Simulation summary

Task: estimate the HSE06 on r²SCAN geometries result for an O atom (bonded to 2 Ga and 1 Zn at 1.80 to 1.92 Å) in a-InGaZnO4 (non-defective cell, melt-quench realization 8) (remark: such values missed their lab check; a learned potential made the glass).
Answer: C_Q(¹⁷O) 4.54 MHz

Q: What does LAK on r²SCAN geometries give for an O atom (bonded to 1 In, 1 Ga and 2 Zn; 2.93 Å from the defect) at an O vacancy (charge 0; the missing O was bonded to 1 In, 1 Ga and 2 Zn; nearest metals Zn at 1.8 Å, Ga at 2.1 Å, In at 2.5 Å, Zn at 2.6 Å and Zn at 2.9 Å) in amorphous In-Ga-Zn-O (In:Ga:Zn = 1:1:2) (remark: such values missed their lab check; a learned potential made the glass)?
A: The C_Q(¹⁷O) is -3.14 MHz.

Q: What does LAK on r²SCAN geometries give for an O atom (neighbours Ga at 1.83 Å (which has 4 O), Ga at 1.93 Å (4 O), In at 2.20 Å (5 O); 3.68 Å from the defect) at interstitial H (charge -1; as H on metal; nearest metals Ga at 1.8 Å, In at 1.8 Å, Zn at 2.5 Å, In at 2.8 Å and Ga at 2.8 Å) in amorphous In-Ga-Zn oxide (In:Ga:Zn = 4:2:3) (remark: such values missed their lab check; a learned potential made the glass; usually not the lowest form at this charge)?
A: The C_Q(¹⁷O) is 4.79 MHz and the asymmetry parameter η of the electric field gradient tensor is 0.39.